First-principles data

Q: What does PET-OMAD-S (machine-learned potential) give for rhombohedral Cs2KInCl6 (space group R-3, no. 148) (remark: doubtful: the cell and its end members may not have kept one structure)?
A: The ΔH_mix relative to K3InCl6 (R-3) and Cs3InCl6 (R-3) is -20.62 meV atom⁻¹.